r²SCAN+rVV10 predicts that trisilylamine adsorbed on hydroxylated monoclinic HfO2(001), with 7.6 bridging OH per nm² (coverage 0.95 per nm², intact) has a Bader net charge on the adsorbed molecule or its fragments of 0.19 e and an adsorption-induced vacuum level shift of 0.02 eV.
r²SCAN+rVV10 gives EtOH adsorbed on a free monolayer of MoSe2 (intact molecule, surface coverage 0.66 nm^-2) a Bader net charge on the adsorbed molecule or its fragments of -0.01 e and an adsorption-induced vacuum level shift of -0.07 eV.
r²SCAN+rVV10 gives O2 adsorbed on diamond(111), with one H on each top C atom (coverage 1.14 per nm², intact) (remark: the gap nearly closes, so it's sensitive to the cell and method) a Bader net charge on the adsorbed molecule or its fragments of -0.03 e, an adsorption-induced vacuum level shift of 0.07 eV and an absolute Hirshfeld spin moment of the adsorbate of 1.97 μB.
rev-vdW-DF2 gives Ti(CH3)Cl3 adsorbed on Al-terminated Al3Ti(110) precovered with 3.6 CH3CH(CH2)CH3 per nm² (1.4 nm² cell) a net adsorbate charge (Bader partitioning of the electron density) of -0.11 e, a ΔΦ (after minus before adsorption) of 0.08 eV and a highest harmonic vibrational frequency of the adsorbate of 3020 cm-1.
rev-vdW-DF2 gives a SiH₂I₂ adsorbate on Si-terminated CoSi₂(111) bearing 5.4 Co atoms nm⁻² (lateral cell area: 1.12 nm²) (remark: an adsorbed state may be short-lived; it may split as it lands) a net adsorbate charge (Bader partitioning of the electron density) of -0.09 e, a ΔΦ (after minus before adsorption) of -0.09 eV and a highest harmonic vibrational frequency of the adsorbate of 2101 cm-1.
rev-vdW-DF2 gives HCHO adsorbed on F-precovered Ru(0001) with 11.8 F atoms per nm² (lateral cell area: 1.02 nm²) a net adsorbate charge (Bader partitioning of the electron density) of 0.17 e, a ΔΦ (after minus before adsorption) of -0.83 eV and a highest harmonic vibrational frequency of the adsorbate of 3065 cm-1.
rev-vdW-DF2 gives CH₃ on Al/Ir-terminated IrAl(110) at a CH₃ precoverage of 7.8 per nm² (lateral cell area: 1.02 nm²) a net adsorbate charge (Bader partitioning of the electron density) of -0.20 e, a ΔΦ (after minus before adsorption) of -0.20 eV and a highest harmonic vibrational frequency of the adsorbate of 3090 cm-1.
rev-vdW-DF2 gives NbF5 adsorbed on Si-terminated NbSi2(10-12) precovered with 13.7 F per nm² (1.53 nm² cell) (remark: the surface itself rearranges; an adsorbed state may be short-lived; it may split as it lands; may include a further rebuilding of the surface) a net adsorbate charge (Bader partitioning of the electron density) of 0.00 e, a ΔΦ (after minus before adsorption) of -0.11 eV and a highest harmonic vibrational frequency of the adsorbate of 719 cm-1.
rev-vdW-DF2 gives SiH₄ adsorbate on tetragonal WSi₂(112) (Si termination) precovered with N(CH₃)₂ at 4.0 nm⁻² (lateral cell area: 1.24 nm²) a net adsorbate charge (Bader partitioning of the electron density) of 0.00 e, a ΔΦ (after minus before adsorption) of 0.03 eV and a highest harmonic vibrational frequency of the adsorbate of 2178 cm-1.
rev-vdW-DF2 gives OH adsorbed on Ir(211) with a precoverage of 9.1 CO nm⁻² (lateral cell area: 1.09 nm²) a net adsorbate charge (Bader partitioning of the electron density) of -0.36 e, a ΔΦ (after minus before adsorption) of -0.03 eV and a highest harmonic vibrational frequency of the adsorbate of 3612 cm-1.
rev-vdW-DF2 predicts that Rh(CH₂CHCH₂)(CO)₂ adsorbed on H-precovered Rh(211) with 11.2 H atoms per nm² (lateral cell area: 1.07 nm²) has a net adsorbate charge (Bader partitioning of the electron density) of -0.24 e, a ΔΦ (after minus before adsorption) of -0.43 eV and a highest harmonic vibrational frequency of the adsorbate of 3135 cm-1.
rev-vdW-DF2 gives adsorbed Al(Me-amd)(CH₃) on RuAl(110) with Al/Ru termination (Me-amd: N,N'-dimethylacetamidinate) a net adsorbate charge (Bader partitioning of the electron density) of 0.60 e, a change in work function due to adsorption of one adsorbate per 1.01 nm² of -1.06 eV and a highest harmonic vibrational frequency of the adsorbate of 3051 cm-1.
r²SCAN+rVV10 gives SF₆ adsorbed on monolayer WS₂ (freestanding) (intact molecule, surface coverage 0.72 nm^-2) a Bader net charge on the adsorbed molecule or its fragments of -0.02 e and an adsorption-induced vacuum level shift of -0.03 eV.
rev-vdW-DF2 predicts that AlH₃F* on Al-terminated D0₂₃ (tI16) ZrAl₃(110) has a net adsorbate charge (Bader partitioning of the electron density) of -1.47 e, a change in work function due to adsorption of one adsorbate per 1.47 nm² of 0.20 eV and a highest harmonic vibrational frequency of the adsorbate of 1883 cm-1.
rev-vdW-DF2 predicts that SiHCl3 adsorbed on Co/Si-terminated CoSi(100) precovered with 3.2 Me-amd per nm² (1.56 nm² cell, Me-amd: N,N'-dimethylacetamidinate) (remark: the layer has a lower arrangement that the search missed) has a net adsorbate charge (Bader partitioning of the electron density) of -0.01 e, a ΔΦ (after minus before adsorption) of 0.20 eV and a highest harmonic vibrational frequency of the adsorbate of 2240 cm-1.
r²SCAN+rVV10 predicts that CH₄/H:4H-SiC(0001̄), with each top-layer C bonded to a single H (intact molecule, surface coverage 1.02 nm^-2) has a Bader net charge on the adsorbed molecule or its fragments of 0.00 e and an adsorption-induced vacuum level shift of -0.02 eV.
rev-vdW-DF2 gives CH3CH(CH3)OH adsorbed on Mo(110) precovered with 5.3 I per nm² (1.12 nm² cell) a net adsorbate charge (Bader partitioning of the electron density) of -0.05 e, a ΔΦ (after minus before adsorption) of -0.46 eV and a highest harmonic vibrational frequency of the adsorbate of 3389 cm-1.
rev-vdW-DF2 predicts that SiCl4 adsorbed on Si-terminated tetragonal MoSi2(112) precovered with 16.9 Si per nm² (1.24 nm² cell) (remark: the surface itself rearranges; the layer rearranges into a lower form than its reference; the layer has a lower arrangement that the search missed) has a net adsorbate charge (Bader partitioning of the electron density) of -0.06 e, a ΔΦ (after minus before adsorption) of -0.09 eV and a highest harmonic vibrational frequency of the adsorbate of 594 cm-1.
r²SCAN+rVV10 predicts that Hf(NMe2)4 adsorbed on bare tetragonal W2N(001), of the β-Mo2N type (intact molecule, surface coverage 0.68 nm^-2) (remark: the surface is metastable, as it has a lower form) has a Bader net charge on the adsorbed molecule or its fragments of -0.39 e and a change in surface work function due to the adsorbate of -1.00 eV.
r²SCAN+rVV10 predicts that B₂H₆ adsorbed on a bare Cu₂O(111) slab (intact molecule, surface coverage 0.81 nm^-2) (remark: at best metastable, as a reacted form is lower in r2SCAN+rVV10) has a Bader net charge on the adsorbed molecule or its fragments of 0.05 e and an adsorption-induced vacuum level shift of -0.37 eV.
rev-vdW-DF2 gives atomic O adsorbed on Al-terminated γ-TiAl(110) precovered with 17.5 Al per nm² (lateral cell area: 1.37 nm²) a net adsorbate charge (Bader partitioning of the electron density) of -1.67 e, a ΔΦ (after minus before adsorption) of 0.08 eV and a highest harmonic vibrational frequency of the adsorbate of 671 cm-1.
r²SCAN+rVV10 gives acetylacetone (enol) adsorbed on α-cristobalite SiO2(101) with 4.9 NH2 per nm² (intact molecule, surface coverage 0.61 nm^-2) (remark: the surface is metastable, as it has a lower form) a Bader net charge on the adsorbed molecule or its fragments of 0.01 e and an adsorption-induced vacuum level shift of -0.05 eV.
rev-vdW-DF2 gives a Ta(CH₃O)₄ adsorbate on Al-terminated Al₃Ta(110) bearing 10.8 O atoms nm⁻² (lateral cell area: 1.4 nm²) (remark: the surface itself rearranges; the layer rearranges into a lower form than its reference; the layer has a lower arrangement that the search missed) a net adsorbate charge (Bader partitioning of the electron density) of -1.41 e, a ΔΦ (after minus before adsorption) of -1.68 eV and a highest harmonic vibrational frequency of the adsorbate of 3038 cm-1.
rev-vdW-DF2 predicts that Cl atom on the mixed Al/Co-terminated CoAl(110) surface bearing 6.6 CH₃/nm² (lateral cell area: 0.91 nm²) has a net adsorbate charge (Bader partitioning of the electron density) of -0.69 e, a ΔΦ (after minus before adsorption) of 0.24 eV and a highest harmonic vibrational frequency of the adsorbate of 223 cm-1.